Relaxed structures from a DFT study of these cases:
- tricarbonyl(cycloheptatriene)molybdenum adsorbed on a full inhibitor layer of bis(dimethylamino)dimethylsilane (bound by SiMe2(NMe2)2 → SiC4H12N* + C2H6N*; 1.1 per nm²) on bare TiN(100)
- the reaction [C2H6N]* + Mo(cht)(CO)3 → [C2H6N]Mo(cht)(CO)2* + CO (Mo(cht)(CO)3 = tricarbonyl(cycloheptatriene)molybdenum) at a full inhibitor layer of bis(dimethylamino)dimethylsilane (bound by SiMe2(NMe2)2 → SiC4H12N* + C2H6N*; 1.1 per nm²) on bare TiN(100)
- the reaction Mo(cht)(CO)3 → Mo(cht)(CO)2* + CO* (Mo(cht)(CO)3 = tricarbonyl(cycloheptatriene)molybdenum) at a full inhibitor layer of bis(dimethylamino)dimethylsilane (bound by SiMe2(NMe2)2 → SiC4H12N* + C2H6N*; 1.1 per nm²) on bare TiN(100)
- the reaction Mo(cht)(CO)3 → C10H7MoO3* + H* (by C-H scission, on the surface's metal atoms; Mo(cht)(CO)3 = tricarbonyl(cycloheptatriene)molybdenum) at a full inhibitor layer of bis(dimethylamino)dimethylsilane (bound by SiMe2(NMe2)2 → SiC4H12N* + C2H6N*; 1.1 per nm²) on bare TiN(100)
- tricarbonyl(cycloheptatriene)molybdenum adsorbed on a full inhibitor layer of bis(dimethylamino)dimethylsilane (bound by SiMe2(NMe2)2 → SiC4H12N* + C2H6N*; 1.1 per nm²), less one molecule per cell, on bare TiN(100)
- the reaction Mo(cht)(CO)3 → Mo(cht)(CO)2* + CO* (and then CO leaves to the gas; Mo(cht)(CO)3 = tricarbonyl(cycloheptatriene)molybdenum) at a full inhibitor layer of bis(dimethylamino)dimethylsilane (bound by SiMe2(NMe2)2 → SiC4H12N* + C2H6N*; 1.1 per nm²), less one molecule per cell, on bare TiN(100)
- the reaction Mo(cht)(CO)3 → C10H7MoO3* + H* (by C-H scission, on the surface's metal atoms; Mo(cht)(CO)3 = tricarbonyl(cycloheptatriene)molybdenum) at a full inhibitor layer of bis(dimethylamino)dimethylsilane (bound by SiMe2(NMe2)2 → SiC4H12N* + C2H6N*; 1.1 per nm²), less one molecule per cell, on bare TiN(100)
- the reaction [C2H6N]* + Mo(cht)(CO)3 → [C2H6N]Mo(cht)(CO)2* + CO (Mo(cht)(CO)3 = tricarbonyl(cycloheptatriene)molybdenum) at a full inhibitor layer of bis(dimethylamino)dimethylsilane (bound by SiMe2(NMe2)2 → SiC4H12N* + C2H6N*; 1.1 per nm²), less one molecule per cell, on bare TiN(100)

They can include metastable forms and reference structures, such as a clean host or a free molecule. Learned potentials proposed many of the starting structures, and made any amorphous part.

A slab (C16H26MoN82O3SiTi80), relaxed in r2SCAN+rVV10 with the first 80 atoms held:
209
Lattice="13.3585 0 0 0 13.3585 0 0 0 27.5" pbc="T T F"
N 0 0 6
N 6.679 0 6
Ti 4.676 0.668 6
Ti 11.355 0.668 6
N 2.672 1.336 6
N 9.351 1.336 6
Ti 0.668 2.004 6
Ti 7.347 2.004 6
N 5.343 2.672 6
N 12.023 2.672 6
Ti 3.34 3.34 6
Ti 10.019 3.34 6
N 1.336 4.008 6
N 8.015 4.008 6
Ti 6.011 4.676 6
Ti 12.691 4.676 6
N 4.008 5.343 6
N 10.687 5.343 6
Ti 2.004 6.011 6
Ti 8.683 6.011 6
N 0 6.679 6
N 6.679 6.679 6
Ti 4.676 7.347 6
Ti 11.355 7.347 6
N 2.672 8.015 6
N 9.351 8.015 6
Ti 0.668 8.683 6
Ti 7.347 8.683 6
N 5.343 9.351 6
N 12.023 9.351 6
Ti 3.34 10.019 6
Ti 10.019 10.019 6
N 1.336 10.687 6
N 8.015 10.687 6
Ti 6.011 11.355 6
Ti 12.691 11.355 6
N 4.008 12.023 6
N 10.687 12.023 6
Ti 2.004 12.691 6
Ti 8.683 12.691 6
Ti 0 0 8.112
Ti 6.679 0 8.112
N 4.676 0.668 8.112
N 11.355 0.668 8.112
Ti 2.672 1.336 8.112
Ti 9.351 1.336 8.112
N 0.668 2.004 8.112
N 7.347 2.004 8.112
Ti 5.343 2.672 8.112
Ti 12.023 2.672 8.112
N 3.34 3.34 8.112
N 10.019 3.34 8.112
Ti 1.336 4.008 8.112
Ti 8.015 4.008 8.112
N 6.011 4.676 8.112
N 12.691 4.676 8.112
Ti 4.008 5.343 8.112
Ti 10.687 5.343 8.112
N 2.004 6.011 8.112
N 8.683 6.011 8.112
Ti 0 6.679 8.112
Ti 6.679 6.679 8.112
N 4.676 7.347 8.112
N 11.355 7.347 8.112
Ti 2.672 8.015 8.112
Ti 9.351 8.015 8.112
N 0.668 8.683 8.112
N 7.347 8.683 8.112
Ti 5.343 9.351 8.112
Ti 12.023 9.351 8.112
N 3.34 10.019 8.112
N 10.019 10.019 8.112
Ti 1.336 10.687 8.112
Ti 8.015 10.687 8.112
N 6.011 11.355 8.112
N 12.691 11.355 8.112
Ti 4.008 12.023 8.112
Ti 10.687 12.023 8.112
N 2.004 12.691 8.112
N 8.683 12.691 8.112
Ti 4.689 0.664 10.239
Ti 11.352 0.654 10.212
N 2.674 1.328 10.241
N 9.353 1.338 10.233
Ti 0.671 2.009 10.221
Ti 7.336 1.988 10.228
N 5.342 2.669 10.236
N 12.021 2.671 10.236
Ti 3.341 3.332 10.221
Ti 10.019 3.339 10.211
N 1.334 4.012 10.236
N 8.016 4.012 10.234
Ti 6.005 4.669 10.227
Ti 12.688 4.682 10.215
N 10.688 5.349 10.236
N 4.008 5.354 10.237
Ti 2.005 6.011 10.217
Ti 8.692 6.032 10.215
N 0 6.688 10.247
N 6.681 6.679 10.236
Ti 4.688 7.377 10.205
Ti 11.353 7.368 10.226
N 2.666 8.016 10.237
N 9.346 8.022 10.246
Ti 0.651 8.708 10.228
Ti 7.329 8.693 10.223
Ti 3.364 10.014 10.231
Ti 10.041 10.009 10.236
N 1.337 10.684 10.248
N 8.02 10.686 10.24
Ti 5.996 11.348 10.238
Ti 12.676 11.339 10.231
N 4.006 12.023 10.239
Ti 2.004 12.67 10.234
Ti 8.676 12.695 10.233
N 6.68 13.349 10.242
N 13.356 13.352 10.24
N 5.347 9.352 10.254
N 12.022 9.352 10.272
N 10.684 12.019 10.251
Ti 2.581 1.367 12.229
Ti 9.371 1.361 12.223
Ti 12.033 2.676 12.227
Ti 5.359 2.765 12.234
Ti 1.334 4.028 12.228
Ti 8.03 4.013 12.219
Ti 3.988 5.349 12.223
Ti 10.686 5.338 12.225
Ti 0.004 6.681 12.244
Ti 6.678 6.663 12.225
Ti 2.675 8.017 12.228
Ti 8.018 10.669 12.224
Ti 3.972 11.932 12.242
Ti 13.345 13.345 12.228
N 4.667 7.322 12.321
N 11.363 7.329 12.32
Ti 9.353 7.993 12.317
N 0.672 8.665 12.326
N 7.344 8.679 12.344
N 3.346 10.008 12.348
N 10.006 10.024 12.327
Ti 1.315 10.686 12.318
N 6.013 11.356 12.341
N 12.688 11.369 12.332
Ti 10.663 12.047 12.338
Ti 6.801 13.348 12.313
N 11.36 0.687 12.355
N 0.663 2.008 12.394
N 7.351 2.018 12.362
N 3.333 3.343 12.382
N 10.025 3.345 12.382
N 6.011 4.683 12.399
N 12.69 4.681 12.383
N 2.003 6.016 12.384
N 8.684 6 12.36
Ti 12.02 9.355 12.382
N 2 12.702 12.368
N 8.692 12.695 12.369
Ti 5.363 9.32 12.568
N 4.661 0.678 12.666
Si 4.913 0.523 14.387
O 9.549 8.003 14.451
N 5.307 9.129 14.517
O 1.245 10.543 14.469
O 10.632 12.05 14.527
N 6.626 0.052 14.623
H 3.203 9.047 14.689
H 3.927 11.545 14.7
H 7.382 2.024 14.849
H 6.225 11.334 14.832
H 5.177 3.001 14.874
C 10.505 8.579 14.893
H 7.382 9.184 14.899
C 0.226 10.059 14.884
H 7.932 11.811 15.027
H 8.571 0.721 15.062
C 11.14 11.132 15.121
C 3.84 12.55 15.143
H 2.782 12.819 15.123
H 3.56 2.419 15.235
H 4.056 7.575 15.236
C 4.106 8.679 15.183
C 6.892 12.093 15.232
C 7.534 1.026 15.252
C 4.618 2.145 15.274
C 6.46 8.793 15.324
H 6.59 7.699 15.418
Mo 11.964 9.541 15.763
H 4.065 9.044 16.219
H 4.136 12.413 16.189
H 7.392 1.048 16.339
H 4.905 2.053 16.326
H 6.355 9.184 16.348
H 6.773 12.135 16.322
H 11.95 6.639 16.812
H 0.889 6.331 16.915
C 12.494 7.537 17.086
C 0.574 7.344 17.162
H 2.123 10.206 17.151
H 2.563 7.843 17.531
C 1.542 8.21 17.5
C 0.018 10.304 17.474
H 0.094 11.39 17.496
C 1.367 9.668 17.742
C 11.709 8.492 17.795
C 12.122 9.828 17.998
H 10.699 8.219 18.087
H 11.43 10.52 18.463
H 1.623 9.897 18.788

A slab (C16H26MoN82O3SiTi80), relaxed in r2SCAN+rVV10 with the first 80 atoms held:
209
Lattice="13.3585 0 0 0 13.3585 0 0 0 27.5" pbc="T T F"
N 0 0 6
N 6.679 0 6
Ti 4.676 0.668 6
Ti 11.355 0.668 6
N 2.672 1.336 6
N 9.351 1.336 6
Ti 0.668 2.004 6
Ti 7.347 2.004 6
N 5.343 2.672 6
N 12.023 2.672 6
Ti 3.34 3.34 6
Ti 10.019 3.34 6
N 1.336 4.008 6
N 8.015 4.008 6
Ti 6.011 4.676 6
Ti 12.691 4.676 6
N 4.008 5.343 6
N 10.687 5.343 6
Ti 2.004 6.011 6
Ti 8.683 6.011 6
N 0 6.679 6
N 6.679 6.679 6
Ti 4.676 7.347 6
Ti 11.355 7.347 6
N 2.672 8.015 6
N 9.351 8.015 6
Ti 0.668 8.683 6
Ti 7.347 8.683 6
N 5.343 9.351 6
N 12.023 9.351 6
Ti 3.34 10.019 6
Ti 10.019 10.019 6
N 1.336 10.687 6
N 8.015 10.687 6
Ti 6.011 11.355 6
Ti 12.691 11.355 6
N 4.008 12.023 6
N 10.687 12.023 6
Ti 2.004 12.691 6
Ti 8.683 12.691 6
Ti 0 0 8.112
Ti 6.679 0 8.112
N 4.676 0.668 8.112
N 11.355 0.668 8.112
Ti 2.672 1.336 8.112
Ti 9.351 1.336 8.112
N 0.668 2.004 8.112
N 7.347 2.004 8.112
Ti 5.343 2.672 8.112
Ti 12.023 2.672 8.112
N 3.34 3.34 8.112
N 10.019 3.34 8.112
Ti 1.336 4.008 8.112
Ti 8.015 4.008 8.112
N 6.011 4.676 8.112
N 12.691 4.676 8.112
Ti 4.008 5.343 8.112
Ti 10.687 5.343 8.112
N 2.004 6.011 8.112
N 8.683 6.011 8.112
Ti 0 6.679 8.112
Ti 6.679 6.679 8.112
N 4.676 7.347 8.112
N 11.355 7.347 8.112
Ti 2.672 8.015 8.112
Ti 9.351 8.015 8.112
N 0.668 8.683 8.112
N 7.347 8.683 8.112
Ti 5.343 9.351 8.112
Ti 12.023 9.351 8.112
N 3.34 10.019 8.112
N 10.019 10.019 8.112
Ti 1.336 10.687 8.112
Ti 8.015 10.687 8.112
N 6.011 11.355 8.112
N 12.691 11.355 8.112
Ti 4.008 12.023 8.112
Ti 10.687 12.023 8.112
N 2.004 12.691 8.112
N 8.683 12.691 8.112
Ti 4.689 0.664 10.24
Ti 11.352 0.654 10.212
N 2.673 1.328 10.241
N 9.354 1.338 10.233
Ti 0.671 2.009 10.221
Ti 7.336 1.988 10.228
N 5.342 2.669 10.236
N 12.021 2.671 10.236
Ti 3.341 3.332 10.22
Ti 10.019 3.339 10.211
N 1.334 4.012 10.236
N 8.016 4.012 10.234
Ti 6.005 4.669 10.227
Ti 12.688 4.682 10.215
N 10.688 5.349 10.236
N 4.008 5.354 10.237
Ti 2.005 6.011 10.217
Ti 8.692 6.032 10.216
N 0 6.688 10.247
N 6.681 6.679 10.236
Ti 4.689 7.378 10.205
Ti 11.354 7.368 10.226
N 2.667 8.016 10.237
N 9.346 8.022 10.246
Ti 0.651 8.708 10.228
Ti 7.328 8.693 10.223
Ti 3.365 10.014 10.231
Ti 10.041 10.009 10.236
N 1.337 10.684 10.248
N 8.02 10.686 10.239
Ti 5.996 11.348 10.238
Ti 12.676 11.339 10.231
N 4.006 12.023 10.239
Ti 2.004 12.67 10.234
Ti 8.676 12.695 10.233
N 6.68 13.349 10.242
N 13.356 13.352 10.24
N 5.347 9.353 10.254
N 12.022 9.352 10.271
N 10.684 12.019 10.251
Ti 2.581 1.367 12.228
Ti 9.371 1.361 12.223
Ti 12.033 2.676 12.227
Ti 5.359 2.766 12.234
Ti 1.334 4.027 12.228
Ti 8.031 4.013 12.219
Ti 3.988 5.35 12.223
Ti 10.687 5.339 12.225
Ti 0.004 6.68 12.244
Ti 6.678 6.663 12.225
Ti 2.675 8.017 12.227
Ti 8.018 10.669 12.223
Ti 3.973 11.932 12.242
Ti 13.345 13.346 12.228
N 4.667 7.323 12.322
N 11.363 7.329 12.32
Ti 9.351 7.993 12.316
N 0.672 8.665 12.328
N 7.344 8.679 12.346
N 3.347 10.008 12.349
N 10.005 10.024 12.327
Ti 1.314 10.686 12.317
N 6.013 11.356 12.342
N 12.688 11.37 12.333
Ti 10.663 12.047 12.339
Ti 6.801 13.349 12.313
N 11.36 0.686 12.356
N 0.663 2.008 12.394
N 7.351 2.019 12.362
N 3.333 3.343 12.382
N 10.025 3.345 12.382
N 6.011 4.684 12.399
N 12.69 4.681 12.383
N 2.003 6.016 12.384
N 8.685 6 12.36
Ti 12.02 9.353 12.381
N 2 12.702 12.369
N 8.692 12.695 12.37
Ti 5.364 9.32 12.572
N 4.661 0.678 12.666
Si 4.913 0.532 14.386
O 9.558 8.006 14.449
N 5.31 9.135 14.519
O 1.249 10.548 14.474
O 10.622 12.043 14.529
N 6.625 0.057 14.624
H 3.206 9.045 14.682
H 3.918 11.56 14.708
H 7.387 2.026 14.848
H 6.218 11.34 14.833
H 5.186 3.012 14.863
C 10.52 8.577 14.885
H 7.386 9.185 14.897
C 0.231 10.068 14.889
H 7.926 11.812 15.033
H 8.572 0.721 15.062
C 11.135 11.129 15.124
C 3.837 12.565 15.149
H 2.78 12.838 15.13
H 3.568 2.435 15.232
C 4.108 8.698 15.193
C 6.887 12.098 15.235
C 7.536 1.028 15.252
C 4.625 2.159 15.268
H 4.063 7.597 15.28
C 6.462 8.812 15.334
H 6.584 7.719 15.455
Mo 11.969 9.542 15.766
H 4.057 9.097 16.216
H 4.134 12.43 16.195
H 7.393 1.052 16.339
H 4.917 2.069 16.319
H 6.361 9.229 16.347
H 6.765 12.142 16.325
H 12.043 6.619 16.752
H 0.99 6.389 16.924
C 12.547 7.53 17.058
C 0.631 7.387 17.171
H 2.07 10.301 17.226
C 1.557 8.282 17.548
C 13.316 10.32 17.523
H 2.589 7.951 17.607
H 13.349 11.406 17.567
C 11.711 8.439 17.768
C 1.324 9.73 17.801
H 10.706 8.125 18.029
C 12.072 9.784 18.01
H 11.341 10.441 18.468
H 1.559 9.956 18.853

A slab (C16H26MoN82O3SiTi80), relaxed in r2SCAN+rVV10 with the first 80 atoms held:
209
Lattice="13.3585 0 0 0 13.3585 0 0 0 27.5" pbc="T T F"
N 0 0 6
N 6.679 0 6
Ti 4.676 0.668 6
Ti 11.355 0.668 6
N 2.672 1.336 6
N 9.351 1.336 6
Ti 0.668 2.004 6
Ti 7.347 2.004 6
N 5.343 2.672 6
N 12.023 2.672 6
Ti 3.34 3.34 6
Ti 10.019 3.34 6
N 1.336 4.008 6
N 8.015 4.008 6
Ti 6.011 4.676 6
Ti 12.691 4.676 6
N 4.008 5.343 6
N 10.687 5.343 6
Ti 2.004 6.011 6
Ti 8.683 6.011 6
N 0 6.679 6
N 6.679 6.679 6
Ti 4.676 7.347 6
Ti 11.355 7.347 6
N 2.672 8.015 6
N 9.351 8.015 6
Ti 0.668 8.683 6
Ti 7.347 8.683 6
N 5.343 9.351 6
N 12.023 9.351 6
Ti 3.34 10.019 6
Ti 10.019 10.019 6
N 1.336 10.687 6
N 8.015 10.687 6
Ti 6.011 11.355 6
Ti 12.691 11.355 6
N 4.008 12.023 6
N 10.687 12.023 6
Ti 2.004 12.691 6
Ti 8.683 12.691 6
Ti 0 0 8.112
Ti 6.679 0 8.112
N 4.676 0.668 8.112
N 11.355 0.668 8.112
Ti 2.672 1.336 8.112
Ti 9.351 1.336 8.112
N 0.668 2.004 8.112
N 7.347 2.004 8.112
Ti 5.343 2.672 8.112
Ti 12.023 2.672 8.112
N 3.34 3.34 8.112
N 10.019 3.34 8.112
Ti 1.336 4.008 8.112
Ti 8.015 4.008 8.112
N 6.011 4.676 8.112
N 12.691 4.676 8.112
Ti 4.008 5.343 8.112
Ti 10.687 5.343 8.112
N 2.004 6.011 8.112
N 8.683 6.011 8.112
Ti 0 6.679 8.112
Ti 6.679 6.679 8.112
N 4.676 7.347 8.112
N 11.355 7.347 8.112
Ti 2.672 8.015 8.112
Ti 9.351 8.015 8.112
N 0.668 8.683 8.112
N 7.347 8.683 8.112
Ti 5.343 9.351 8.112
Ti 12.023 9.351 8.112
N 3.34 10.019 8.112
N 10.019 10.019 8.112
Ti 1.336 10.687 8.112
Ti 8.015 10.687 8.112
N 6.011 11.355 8.112
N 12.691 11.355 8.112
Ti 4.008 12.023 8.112
Ti 10.687 12.023 8.112
N 2.004 12.691 8.112
N 8.683 12.691 8.112
N -0.001 0 10.234
Ti 4.694 0.663 10.219
Ti 11.356 0.674 10.217
N 2.677 1.331 10.242
N 9.356 1.342 10.235
Ti 0.666 2.017 10.235
Ti 7.342 1.989 10.231
N 5.346 2.669 10.235
N 12.024 2.677 10.244
Ti 3.342 3.329 10.22
Ti 10.04 3.367 10.233
N 8.02 4.008 10.243
Ti 6.005 4.671 10.223
N 10.689 5.345 10.235
N 4.007 5.351 10.238
Ti 1.994 6.006 10.213
Ti 8.713 6.01 10.225
N 6.684 6.678 10.238
Ti 11.366 7.314 10.237
Ti 4.678 7.375 10.199
N 2.67 8.017 10.232
N 9.348 8.016 10.246
Ti 0.661 8.679 10.217
Ti 7.306 8.699 10.216
N 12.021 9.345 10.24
Ti 3.379 10.016 10.224
Ti 10.023 10.009 10.217
N 1.342 10.682 10.234
N 8.016 10.683 10.237
Ti 6.004 11.351 10.241
Ti 12.689 11.354 10.203
N 4.01 12.026 10.238
N 10.682 12.021 10.236
Ti 2.01 12.689 10.227
Ti 8.661 12.692 10.231
N 6.679 13.352 10.241
N 1.329 4.012 10.251
Ti 12.676 4.684 10.27
N 0.002 6.675 10.257
N 5.344 9.354 10.258
Ti 2.591 1.359 12.227
Ti 9.36 1.353 12.222
Ti 5.358 2.767 12.235
Ti 8.025 4.008 12.228
Ti 3.994 5.35 12.232
Ti 6.671 6.666 12.224
Ti 2.683 8.027 12.223
Ti 9.346 8.018 12.228
Ti 12.02 9.356 12.238
Ti 1.31 10.681 12.219
Ti 8.019 10.67 12.225
Ti 3.97 11.936 12.238
Ti 10.68 12.025 12.226
Ti 0.001 13.333 12.221
Ti 12.016 2.621 12.269
Ti 1.385 4.017 12.278
N 2.034 6.038 12.303
N 8.635 6.028 12.312
Ti 0.034 6.719 12.32
N 4.668 7.329 12.318
N 11.353 7.379 12.335
N 6.013 11.356 12.347
Ti 6.805 13.341 12.314
N 11.356 0.652 12.38
N 0.67 1.989 12.383
N 7.351 2.012 12.368
N 3.344 3.339 12.379
N 10.014 3.325 12.38
N 6.014 4.683 12.399
N 12.719 4.667 12.405
Ti 10.687 5.34 12.41
N 0.672 8.692 12.37
N 7.351 8.678 12.361
N 3.333 10.02 12.365
N 10.019 10.014 12.383
N 12.689 11.352 12.377
N 2 12.688 12.383
N 8.706 12.682 12.396
Ti 5.355 9.328 12.557
N 4.658 0.673 12.683
H 11.95 1.848 14.314
Si 4.918 0.56 14.398
C 10.364 5.77 14.43
N 5.265 9.134 14.523
N 6.619 0.044 14.64
Mo 12.95 4.878 14.565
H 3.163 9.072 14.667
H 5.251 3.042 14.842
C 1.506 4.895 14.843
C 12.998 6.802 14.842
H 3.897 11.618 14.773
H 7.417 1.999 14.857
H 7.336 9.133 14.914
H 6.167 11.335 14.853
H 8.579 0.676 15.034
H 0.855 2.2 14.969
H 7.88 11.768 15.034
C 12.119 2.581 15.11
O 2.636 5.021 15.144
H 3.629 2.517 15.22
H 3.981 7.565 15.162
C 4.053 8.668 15.163
C 6.851 12.083 15.249
C 3.82 12.629 15.2
H 2.77 12.928 15.158
C 7.553 0.997 15.254
C 4.676 2.204 15.257
O 9.786 6.256 15.317
O 12.958 7.886 15.298
C 6.404 8.748 15.329
H 6.509 7.648 15.398
C 0.078 2.676 15.559
H 10.205 2.024 16.048
C 10.978 2.787 16.017
H 4.002 8.987 16.215
H 7.439 1.019 16.345
H 4.969 2.124 16.308
H 6.742 12.128 16.341
H 4.103 12.519 16.252
H 6.307 9.115 16.362
C 11.962 4.909 16.737
C 10.915 3.869 16.798
C 13.307 4.597 16.936
H 11.648 5.925 16.945
C 0.39 3.156 16.951
H 1.461 3.088 17.142
H 0.637 5.363 17.274
H 10.083 4.023 17.478
H 13.218 2.566 17.711

A slab (C16H26MoN82O3SiTi80), relaxed in r2SCAN+rVV10 with the first 80 atoms held:
209
Lattice="13.3585 0 0 0 13.3585 0 0 0 27.5" pbc="T T F"
N 0 0 6
N 6.679 0 6
Ti 4.676 0.668 6
Ti 11.355 0.668 6
N 2.672 1.336 6
N 9.351 1.336 6
Ti 0.668 2.004 6
Ti 7.347 2.004 6
N 5.343 2.672 6
N 12.023 2.672 6
Ti 3.34 3.34 6
Ti 10.019 3.34 6
N 1.336 4.008 6
N 8.015 4.008 6
Ti 6.011 4.676 6
Ti 12.691 4.676 6
N 4.008 5.343 6
N 10.687 5.343 6
Ti 2.004 6.011 6
Ti 8.683 6.011 6
N 0 6.679 6
N 6.679 6.679 6
Ti 4.676 7.347 6
Ti 11.355 7.347 6
N 2.672 8.015 6
N 9.351 8.015 6
Ti 0.668 8.683 6
Ti 7.347 8.683 6
N 5.343 9.351 6
N 12.023 9.351 6
Ti 3.34 10.019 6
Ti 10.019 10.019 6
N 1.336 10.687 6
N 8.015 10.687 6
Ti 6.011 11.355 6
Ti 12.691 11.355 6
N 4.008 12.023 6
N 10.687 12.023 6
Ti 2.004 12.691 6
Ti 8.683 12.691 6
Ti 0 0 8.112
Ti 6.679 0 8.112
N 4.676 0.668 8.112
N 11.355 0.668 8.112
Ti 2.672 1.336 8.112
Ti 9.351 1.336 8.112
N 0.668 2.004 8.112
N 7.347 2.004 8.112
Ti 5.343 2.672 8.112
Ti 12.023 2.672 8.112
N 3.34 3.34 8.112
N 10.019 3.34 8.112
Ti 1.336 4.008 8.112
Ti 8.015 4.008 8.112
N 6.011 4.676 8.112
N 12.691 4.676 8.112
Ti 4.008 5.343 8.112
Ti 10.687 5.343 8.112
N 2.004 6.011 8.112
N 8.683 6.011 8.112
Ti 0 6.679 8.112
Ti 6.679 6.679 8.112
N 4.676 7.347 8.112
N 11.355 7.347 8.112
Ti 2.672 8.015 8.112
Ti 9.351 8.015 8.112
N 0.668 8.683 8.112
N 7.347 8.683 8.112
Ti 5.343 9.351 8.112
Ti 12.023 9.351 8.112
N 3.34 10.019 8.112
N 10.019 10.019 8.112
Ti 1.336 10.687 8.112
Ti 8.015 10.687 8.112
N 6.011 11.355 8.112
N 12.691 11.355 8.112
Ti 4.008 12.023 8.112
Ti 10.687 12.023 8.112
N 2.004 12.691 8.112
N 8.683 12.691 8.112
N 0 0 10.235
Ti 4.697 0.661 10.228
Ti 11.358 0.675 10.212
N 2.676 1.33 10.242
N 9.357 1.344 10.234
Ti 0.662 2.019 10.229
Ti 7.343 1.99 10.228
N 5.346 2.669 10.235
Ti 3.34 3.329 10.217
Ti 10.044 3.368 10.241
N 1.33 4.013 10.244
N 8.021 4.008 10.241
Ti 6.005 4.671 10.227
N 10.689 5.344 10.241
N 4.005 5.351 10.239
Ti 1.993 6.003 10.217
Ti 8.708 6.011 10.217
N 6.682 6.678 10.237
Ti 11.362 7.313 10.236
Ti 4.677 7.374 10.201
N 2.669 8.017 10.233
N 9.346 8.017 10.244
Ti 0.662 8.683 10.214
Ti 7.306 8.699 10.217
N 12.021 9.345 10.239
Ti 3.379 10.017 10.225
Ti 10.024 10.011 10.215
N 1.342 10.683 10.235
N 8.016 10.683 10.237
Ti 6.003 11.352 10.242
Ti 12.69 11.355 10.205
N 4.01 12.026 10.238
N 10.683 12.023 10.235
Ti 2.011 12.687 10.229
Ti 8.661 12.693 10.232
N 6.68 13.352 10.242
N 12.026 2.676 10.257
Ti 12.672 4.679 10.25
N 0.001 6.674 10.267
N 5.344 9.354 10.257
Ti 2.589 1.359 12.229
Ti 9.363 1.355 12.22
Ti 5.355 2.765 12.233
Ti 8.022 4.01 12.225
Ti 3.991 5.349 12.233
Ti 6.668 6.666 12.222
Ti 2.682 8.026 12.224
Ti 9.342 8.024 12.224
Ti 12.02 9.355 12.237
Ti 1.308 10.684 12.221
Ti 8.018 10.673 12.225
Ti 3.972 11.933 12.241
Ti 10.681 12.023 12.224
Ti 0.003 13.34 12.227
Ti 12.037 2.614 12.319
Ti 1.379 4.002 12.283
N 2.029 6.04 12.301
N 8.64 6.028 12.312
Ti 0.025 6.718 12.328
N 4.666 7.328 12.319
N 11.355 7.385 12.34
N 6.014 11.356 12.348
Ti 6.806 13.345 12.316
N 11.359 0.649 12.362
N 0.679 1.988 12.352
N 7.353 2.014 12.364
N 3.345 3.336 12.369
N 10.013 3.325 12.392
N 6.012 4.683 12.402
N 12.701 4.673 12.361
Ti 10.684 5.358 12.423
N 0.67 8.691 12.367
N 7.35 8.678 12.363
N 3.332 10.019 12.366
N 10.018 10.016 12.381
N 12.689 11.352 12.378
N 2 12.687 12.381
N 8.707 12.684 12.395
Ti 5.359 9.324 12.562
N 4.663 0.672 12.671
Si 4.902 0.534 14.391
H 11.359 1.913 14.366
C 10.403 5.809 14.443
Mo 12.909 4.798 14.526
N 5.275 9.132 14.524
N 6.617 0.063 14.639
C 1.501 4.8 14.721
H 3.173 9.054 14.665
H 3.95 11.547 14.719
H 13.16 0.611 14.944
H 7.342 2.044 14.865
H 5.125 3.019 14.875
C 13.032 6.687 14.923
H 7.347 9.148 14.913
H 6.217 11.346 14.852
C 12.091 2.477 14.952
H 8.554 0.768 15.066
O 2.615 4.939 15.072
H 7.918 11.822 15.05
C 3.833 12.553 15.149
H 2.777 12.826 15.097
H 3.522 2.408 15.221
H 4.003 7.563 15.186
C 4.065 8.666 15.169
C 7.511 1.048 15.266
C 4.583 2.149 15.27
O 13.035 7.79 15.33
C 6.416 8.771 15.339
C 6.879 12.11 15.254
C 13.161 1.595 15.42
O 9.918 6.264 15.398
H 6.524 7.674 15.437
H 10.358 3.606 15.591
C 11.427 3.488 15.728
H 4.009 9.003 16.215
H 4.106 12.439 16.204
C 0.749 1.816 16.339
H 4.862 2.065 16.326
H 6.757 12.154 16.344
H 7.376 1.067 16.354
H 6.321 9.166 16.362
H 1.445 1.012 16.564
C 12.096 4.367 16.599
C 0.153 4.311 16.749
H 11.527 5.175 17.048
C 0.96 3.08 17.098
H 2.024 3.344 17.052
H 0.567 5.189 17.24
H 0.775 2.883 18.165
